At the DFT-PBEsol level, a neutral lithium interstitial defect (Li_i) in alpha-quartz SiO2 (27-atom cell, Si-rich) (remark: doubtful: it includes the strain energy of another functional's geometry) shows an E_f of 1.15 eV.
According to DFT (LDA), a neutral aluminum antisite on the platinum site (Al_Pt) in CsCl-type PtAl (32-atom cell, Pt-rich) (remark: doubtful: it includes the strain energy of another functional's geometry) has an E_f of 3.41 eV.
At the PBEsol+D3(BJ) level, a neutral antimony vacancy (V_Sb) (next to 2 Se and 4 Te) in Sb4Se3Te3 in P-1, #2 (30-atom cell, from the pure elements) (remark: doubtful: it includes the strain energy of another functional's geometry) shows an E_f of 1.79 eV.
According to DFT-r2SCAN, a neutral nickel vacancy (V_Ni) in cobalt nickel silicide Co2NiSi6 in C2/m, #12 (36-atom cell, from the pure elements) has an E_f of 2.65 eV.
At the DFT (LDA) level, a neutral barium antisite on the strontium site (Ba_Sr) in BaSrF2I2 in Imma, #74 (24-atom cell, from the pure elements) (remark: doubtful: it includes the strain energy of another functional's geometry) shows an E_f of -0.17 eV.
According to PET-MAD-S 1.6 (machine-learned potential), a neutral silicon vacancy (V_Si) (site 4 of 7) in Ge3Si7 in R3m, #160 (40-atom cell, Si-rich) has an E_f of 3.85 eV.
At the DFT-r2SCAN level, a neutral yttrium vacancy (V_Y) in yttrium copper telluride YCu3Te3 in R-3, #148 (28-atom cell, from the pure elements) (remark: doubtful: it includes the strain energy of another functional's geometry) shows an E_f of 3.71 eV.
According to PET-MAD-S 1.6 (machine-learned potential), a neutral Te vacancy in Hf2S2SeTe in Pm (24-atom cell, from the pure elements) (remark: doubtful: it includes the strain energy of another functional's geometry) has an E_f of 2.18 eV.
According to SevenNet-l3i5+D3(BJ) (machine-learned potential), a neutral indium vacancy (V_In) in scandium indium aluminum nitride Sc2InAl2N5 in R3m, #160 (40-atom cell, from the pure elements) has an E_f of 2.96 eV.
According to revPBE+D3(BJ), a neutral antimony vacancy (V_Sb) (site 3 of 3) in BiSb3Se2Te4 in Cm, #8 (30-atom cell, from the pure elements) (remark: doubtful: it includes the strain energy of another functional's geometry) has an E_f of 2.42 eV.
At the DFT (LDA) level, a neutral barium vacancy (V_Ba) (site 1 of 3) in 6H-Ba4Ta2O9 in P63/m, #176 (30-atom cell, from the pure elements) (remark: doubtful: it includes the strain energy of another functional's geometry) shows an E_f of 9.52 eV.
According to DFT-PBEsol, a neutral iodine vacancy (V_I) (8-fold site) in Li4SrSe2I2 in P4/mmm, #123 (36-atom cell, from the pure elements) has an E_f of 3.74 eV.
According to revPBE+D3, a neutral silicon vacancy (V_Si) (site 2 of 2) in SnSi3O8 in C2, #5 (24-atom cell, from the pure elements) (remark: doubtful: it includes the strain energy of another functional's geometry) has an E_f of 14.83 eV.
At the DFT-PBE level, a neutral tin vacancy (V_Sn) (site 4 of 4) in a sheet of Sn4SSe7 (36-atom cell, from the pure elements) shows an E_f of 3.87 eV.
According to DFT-PBE, a neutral tantalum vacancy (V_Ta) in tantalum tungsten nitride TaWN2 in Imm2, #44 (32-atom cell, from the pure elements) has an E_f of 0.29 eV.
At the PBEsol+D3 level, a neutral antimony vacancy (V_Sb) (site 2 of 4) in Ga2Al3AsSb4 in Cm, #8 (30-atom cell, from the pure elements) (remark: doubtful: it includes the strain energy of another functional's geometry) shows an E_f of 2.96 eV.